cinnabar-type HgSe (+3% biaxial strain in the (11-20) plane, other dimensions held) was studied in rVV10, where its E(ε) − E(0) equals 8.886 meV per atom and its average in-plane stress (σxx + σyy)/2 (tensile > 0) equals 1.532 GPa.

tetragonal TaGaAl2 intermetallic (I4/mmm) was studied in r2SCAN, where its cell volume per atom equals 15.6 Å^3/atom.

alpha-Bi2SeO5 (Aem2) (-0.8% uniaxial strain along [001]) was studied in r2SCAN+D3(BJ), where its E(ε) − E(0) equals 0.287 meV per atom and its applied uniaxial stress (σ > 0 for tension) equals -0.728 GPa.

Within HSE06, tetragonal MgYSn2 intermetallic (P4/mmm) (+2.25% shear strain between [001] and [110]) is found to have a lowest zone-centre optic mode frequency (negative when imaginary) of 84.72 cm⁻¹.

Within r2SCAN, In4Ga3N7 (R3m) is found to have a ΔEf of -0.25 eV per atom.

Within AM05, BaFe2C2 (I4/mmm) is found to have a cell volume per atom of 13.5 Å^3/atom.

tetragonal LuRhAu2 intermetallic (P4/mmm) was studied in BEEF-vdW, where its cell volume per atom equals 18.4 Å^3/atom.

tetragonal calcium rhodium nickel silicide (CaRhNiSi2) (I-4m2) (-1.2% uniaxial strain along [110]) was studied in r2SCAN (remark: without LO-TO splitting), where its highest Γ-point phonon frequency equals 383 cm⁻¹.

Within PBEsol, orthorhombic Y2CuAgSn intermetallic (Amm2) (at 4 GPa) (remark: without LO-TO splitting) is found to have a highest Γ-point phonon frequency of 207 cm⁻¹.

Within r2SCAN, Hf2TaNbC4 (P2/m) is found to have a mean Hf-site bond distance (CN = 6) of 2.300 Å.

trigonal ordered GaTe0.75Se0.25 (P3m1) (at 6 GPa) was studied in rVV10, where its lowest zone-centre optic mode frequency (negative when imaginary) equals 30.95 cm⁻¹.

tetragonal ruthenium molybdenum nitride (Ru3Mo3N4) (P4mm) was studied in HSE06 (remark: doubtful), where its ΔEf equals 0.23 eV per atom.

Within r2SCAN, tetragonal Pt2CuAu intermetallic (I4/mmm) is found to have an electronic density of states near the Fermi level (within about 0.2 eV) of 0.752 states/eV per atom, an avg. Fermi velocity vF of 4.220 10⁵ m/s, a Drude plasma energy ħω_p averaged over directions of 5.931 eV, an in-plane Drude plasma frequency of 5.949 eV, a ħω_p,c of 5.894 eV and a mean ρ0 × λ over crystal directions of 9.043 10⁻¹⁶ Ω m².

monoclinic TlPF4 (C2) was studied in PBEsol (remark: without LO-TO splitting), where its highest Γ-point phonon frequency equals 749 cm⁻¹.

tetragonal ordered YCoSi0.75Ge0.25 (I4mm) was studied in PET-OMat-S (machine-learned potential), where its Hill-averaged shear modulus GH equals 54.23 GPa, its Hill Young's modulus EH equals 134.9 GPa, its frequency of the highest optical mode at Γ in the computed cell equals 352.2 cm⁻¹, its YCoSi–YCoGe mixing energy (P4/nmm endmembers as reference) equals 1.465 meV per atom, its VRH Poisson's ratio equals 0.244 and its polycrystalline P-wave velocity equals 5.221 km/s.

tetragonal V3Nb5 intermetallic (P4/mmm) was studied in PET-OMat-S (machine-learned potential), where its lowest zone-centre optic mode frequency (negative when imaginary) equals -37.65 cm⁻¹.